optPBE-vdW run on rhombohedral Ru-Ir compound RuIr₄ (101̄1) in R3̄m, no. 166, film thickness 9.3 Å (remark: doubtful: it includes the strain energy of another functional's geometry) finished: surface energy γ = 2.95 J/m²
MACE-MPA-0 (machine-learned potential) run on tetragonal Mo-Ru-Al compound MoRu₄Al₃ (100) in I4/mmm, no. 139, film thickness 10.6 Å finished: surface energy γ = 2.41 J/m²
HSEsol run on orthorhombic Sc-Mn-Rh compound Sc₂MnRh₃ (100) in Cmmm, no. 65, film thickness 8.7 Å (remark: doubtful: it includes the strain energy of another functional's geometry) finished: surface energy γ = 2.06 J/m²
N12 run on monoclinic scandium sulfide Sc₂S₃ (010) in C2/c, no. 15, film thickness 16.3 Å (remark: doubtful: it includes the strain energy of another functional's geometry) finished: surface energy γ = 0.36 J/m²
r²SCAN run on hexagonal Nb-V-Fe compound Nb₂V₃Fe (101̄0) in P6₃/mmc, no. 194, film thickness 12.9 Å finished: surface energy γ = 2.90 J/m²
GGA-PBEsol run on tetragonal strontium cobalt nitride SrCo₂N₂ (100) in I4/mcm, no. 140, film thickness 12.0 Å finished: surface energy γ = 2.22 J/m²
GGA-PBEsol run on cubic strontium nickel silicide SrNiSi (001) in P2₁3, no. 198, film thickness 9.4 Å finished: surface energy γ = 1.27 J/m²
HSE12 run on monoclinic vanadium niobium oxide VNbO₄ (010) in C2/c, no. 15, film thickness 10.0 Å (remark: doubtful: it includes the strain energy of another functional's geometry) finished: surface energy γ = 0.12 J/m²